DFT results

CdZr2Au3 (P4/mmm, No. 123) / HSE06 / heat of formation -0.44 eV per atom
CoTi (P4/mmm, No. 123), constrained to the CoMn lattice / r2SCAN (remark: doubtful) / near-Fermi-level density of states (DOS, window half-width ≈ 0.4 eV) 1.274 states/eV per atom / spin polarisation near the Fermi level -26.02 %